Calculated properties

## the reaction Ta(CH3O)2(NH3)* → Ta(CH3O)2(NH2)* + H* on N-terminated ε-TaN(10-11)
rev-vdW-DF2 results
remark: this method missed its lab check
barrier height from the adsorbed reactant to the transition state: 0.63 eV

## amorphous In-Zn oxide (In:Zn = 2:1), In atom (bonded to 5 O; to 6 O without the defect; 2.06 Å from the defect) at an O vacancy (charge 0; the missing O was bonded to 3 In; nearest metals In at 1.6 Å, In at 2.0 Å, In at 2.1 Å, Zn at 3.6 Å and Zn at 3.6 Å)
r²SCAN results
remark: such values missed their lab check, which had only other elements; a learned potential made the glass
nuclear quadrupole interaction constant C_Q(¹¹⁵In): -191 MHz
asymmetry parameter η of the electric field gradient tensor: 0.73

## chlorine-covered α-cristobalite SiO2(101) at 4.9 Cl atoms/nm², etch step (*O)3SiCl + H2O(g) → (*O)2SiCl(OH) + *OH (H2O breaking the Si-O back bond), A_cell = 1.63 nm²
transition-state theory on HSE06-D3(BJ)//r2SCAN+rVV10 with a ωB97M-V cluster correction results
remark: r2SCAN+rVV10 missed its lab check on barriers
common logarithm of the rate in s⁻¹ per empty site for crossing the barrier from the gas at 1 Torr and 25 °C: -18.0
common logarithm of the rate in s⁻¹ per empty site for crossing the barrier from the gas at 1 Torr and 250 °C: -9.4
common logarithm of the rate in s⁻¹ per empty site for crossing the barrier from the gas at 1 Torr and 600 °C: -4.6
log10 k (k in s⁻¹, reaction from the adsorbed state, 25 °C): -11.2
log10 k (k in s⁻¹, reaction from the adsorbed state, 250 °C): -1.7

## silicon, Al–Au defect pair (Al_Si–Au_Si), charge 0, spin 1, about C3v symmetry, nucleus: Si with 3 Si at 2.34 to 2.37 Å and 1 Al at 2.43 Å, 4.05 Å from the atom with the most spin, mean of 3 alike
DD-PBE0 on HSE06 geometries results
remark: the ground state is unsure; the isotropic part lacks core polarization
²⁹Si isotropic hyperfine coupling constant: -7.61 MHz
²⁹Si anisotropic HFCC A_aniso (A∥ = A_iso + 2A_aniso): -2.53 MHz

## SiHCl2 adsorbed on Ru/Si-terminated CsCl-type RuSi(110) precovered with 2.1 tmm per nm², 0.97 nm² cell, tmm: trimethylenemethane
RPBE//rev-vdW-DF2 results
remark: the same calculation in rev-vdW-DF2 missed its lab check on clean surfaces
ΔEf (vs. HCl(g), SiH4(g), H2(g)): -1.92 eV
shift in adsorption energy vs. the clean surface (positive if weaker): 0.24 eV

## In-Ga-Zn oxide (amorphous, 1:4:1 metal atomic ratio), In atom (with a share of the trapped electrons; neighbours O at 2.15, 2.18, 2.22 and 2.24 Å; nearest metal Zn at 2.84 Å; 1.71 Å from the defect) at an O vacancy (charge 0; the missing O was bonded to 1 In, 1 Ga and 2 Zn; nearest metals Zn at 1.7 Å, In at 1.7 Å, Zn at 1.8 Å, Ga at 2.4 Å and Ga at 3.6 Å)
LAK on r2SCAN geometries results
remark: such values missed their lab check, which had only other elements; a learned potential made the glass
nuclear quadrupole interaction constant C_Q(¹¹⁵In): 154 MHz
asymmetry parameter η of the electric field gradient tensor: 0.43

## an O vacancy in amorphous In-Sc oxide (In:Sc = 5:1), mean over sites
r2SCAN + transition-state theory results
remark: a learned potential made the glass; not checked against measurements
log10 vacancy hopping rate [s⁻¹], lowest-Ea jump, charge +2, 100 °C: 5.0
log10 vacancy hopping rate [s⁻¹], lowest-Ea jump, charge +2, 250 °C: 7.3
log10 vacancy hopping rate [s⁻¹], lowest-Ea jump, charge +2, 400 °C: 8.6

## single Nb adatom at a triangular-microfacet step edge (B step) on the (0001) face of Ti
GGA-PBEsol results
remark: the same calculation in r2SCAN+rVV10 missed its lab check on metal adatoms; the adatom is metastable, as it's lower once it enters or rearranges the surface; the program warned about an electronic state
adsorption energy at the step foot, relative to the free atom (negative = bound): -7.282 eV

## gaseous PH2Et, name: ethylphosphine
binary-encounter-Bethe (BEB) theory on G0W0 levels//ωB97X-D3(BJ) results
remark: this method missed its lab check
peak total electron-impact ionisation cross-section: 10.7 Å²

## 4-cation-layer rutile (P42/mnm) GeO2(110) slab in vacuum, 2×1 slab model with a 36 Å² cross section, 4 HF added to each of its two faces
r2SCAN+rVV10 results
remark: not checked against measurements; some molecules are loosely bound and turn easily; sensitive to the arrangement of H; the k-mesh can miss a band edge
average ionization potential of the two surfaces: 8.63 eV
χ (mean of both faces): 5.68 eV
computed electronic band gap (counting any surface states): 2.95 eV

## dissociation of adsorbed Mo(CH2CHCH2)4 into adsorbed Mo(CH2CHCH2)3(CH2CHCH) and H on O-precovered Mo(110) (11.4 O atoms per nm²), slab cell with a surface area of 1.75 nm²
r2SCAN+rVV10//rev-vdW-DF2 results
remark: the same calculation in rev-vdW-DF2 missed its lab check on clean surfaces' barriers; the layer has a lower arrangement that the search missed; the layer rearranges into a higher form than its reference, and a lower one may exist; a lower path may have been missed
barrier height from the adsorbed reactant to the transition state: 1.43 eV
ETS relative to the gas-phase reactant: 0.08 eV

## SiO2 layer on the (001) surface of silicon, added S atom (bonded to 2 Si at 2.15 to 2.18 Å with an angle of 89°; 0.7 Å into the amorphous SiO2 from the interface) at a Si dangling bond (backed by three Si, a model of the Pb1 centre) with added S (charge +1; at the interface) in a stack
HSE06 ΔSCF results
remark: atoms' shifts narrowly missed their lab check; one small model of the interface
Si-VBM-referenced S 2p3/2 binding energy Eb with single-line calibration to experiment: 161.62 eV

## aqueous [Ti(C2H5NO2)(OH)(H2O)4]²⁺, octahedral, doublet, ligand bound by 1 carboxyl O, protonated at amine N; ligand, in any protonation state: glycinate
ωB97M-V/SMD//B3LYP-D4 with no outer waters results
intrinsic atomic orbital partial charge on titanium: 1.39 e
IAO charge on the glycinate ligand: 0.36 e
IAO partial charge of the OH ligand: -0.38 e
mean IAO partial charge on the H₂O ligands: 0.16 e
IAO charge on the most positive H: 0.441 e
spin density condensed to the titanium atom: 1.00

## gaseous YCp2H, name: bis(cyclopentadienyl)hydridoyttrium
binary-encounter-Bethe (BEB) theory on G0W0 levels//ωB97X-D3(BJ) results
remark: not checked against measurements
total cross section for ionization by electron impact at 70 eV: 29.4 Å²
total cross section for ionization by electron impact at 100 eV: 28.2 Å²
total cross section for ionization by electron impact at 200 eV: 22.0 Å²
total cross section for ionization by electron impact at 500 eV: 12.7 Å²
total cross section for ionization by electron impact at 1000 eV: 7.68 Å²

## single Zr atom on S-deficient freestanding monolayer 1T-ZrS2, one S atom removed from the top surface, adsorption site on approach from below
r2SCAN+rVV10 results
QB(Zr): 1.22 e
site-projected moment of Zr (Hirshfeld scheme): 0.00 Bohr magnetons
total magnetization: 0.0 Bohr magnetons
d_min(Zr–S): 2.43 angstrom
nearest-neighbour Zr-Zr distance: 3.11 angstrom

## GaAlAs2 (P-4m2) with S on 3.12% of the As sites (6.8×10²⁰ cm⁻³), ordered alloy, periodic array of neutral dopants, at the undoped r2SCAN lattice, no spin-orbit coupling
HSE06 on r2SCAN geometries results
remark: not checked against measurements
Fermi level position above the conduction band edge of the undoped host in the rigid-band approximation (RBA) at the same electron count: 0.400 eV
rigid-band density of states at the Fermi level of the undoped host at the same electron concentration: 4.9e+21 per eV per cm³